First-principles data

As1 Mn2 P1 (space group Pmn21), (100) surface plane, 9.7-Å-thick slab
functional: MACE-MPA-0 (machine-learned potential)
surface energy: 1.40 J/m2

Rh1 Sb2 Ti5 (space group I4/mcm), (101) surface plane, 6.9-Å-thick slab
functional: r2SCAN meta-GGA
surface energy: 1.66 J/m2

Ag1 In1 Se2 (space group R-3m)
functional: DFT-LDA
density of states within about 0.4 eV of the Fermi level: 0.368 states/eV per atom

Au3 Ba4 (space group P-1)
functional: HSE06 hybrid DFT
density of states within about 0.2 eV of the Fermi level: 0.590 states/eV per atom

Ge1 Se4 Sn1 (space group P2/m), sheet, 2 ML
functional: rev-vdW-DF2
remark: doubtful
work function: 5.91 eV

Al1 Nb1 Ti1 W1 (space group P4mm), (110) surface plane, 4.6-Å-thick slab
functional: r2SCAN+D3(BJ)-ATM
work function: 4.71 eV

TaTi7N4 (space group Immm), close pair
functional: GGA-PBEsol
remark: doubtful
interaction energy of the pair (negative for attraction): 0.114 eV

As1 Ga6 P4 Sb1 (space group C222), neutral antisite P on the Ga sublattice (P(Ga)) (next to 4 P), 48-atom supercell, referenced to the pure elements
functional: r2SCAN meta-GGA
defect formation energy: 3.01 eV

Mn1 Ni1 O8 S2 (space group P-3m1)
functional: HSEsol
theoretical band gap: 4.75 eV

Al1 Mo4 W1 (space group P-1)
functional: TM
density of states within about 0.4 eV of the Fermi level: 0.576 states/eV per atom

Ni4 Pd4 Rh1 (space group I4/mmm), (110) surface plane, 22.4-Å-thick slab
functional: GGA-PBEsol
work function: 5.05 eV

Ge1 Pd3 Pt3 Si2 (space group P3), neutral antisite Ge on the Pt sublattice (Ge(Pt)), 27-atom supercell
functional: r2SCAN meta-GGA
density of states within about 0.4 eV of the Fermi level: 0.248 states/eV per atom

Mo5 N8 V3 (space group P-3m1), As atom occupying a N lattice site (As(N)) (next to 3 Mo and 3 V), substitution level 1/16
functional: r2SCAN meta-GGA
lattice constant a: 5.738 Å
lattice constant c: 5.558 Å
mean distance from the doped site to its 6 nearest neighbours: 2.379 Å
change in volume per atom: 4.702 %

In1 Ir4 Ti3 (space group P4/mmm), Cd atom occupying an In lattice site (Cd(In)), substitution level 1/4
functional: GGA-PBEsol
density of states within about 0.4 eV of the Fermi level: 0.623 states/eV per atom

In2 N1 Ti6 (space group P4/mmm)
functional: vdW-DF3-opt2
energy of formation: -0.61 eV/atom

Ca1 O4 Ti2 (space group Cmcm), Re atom occupying a Ti lattice site (Re(Ti)), substitution level 1/12
functional: HSE06 hybrid DFT
density of states within about 0.4 eV of the Fermi level: 0.122 states/eV per atom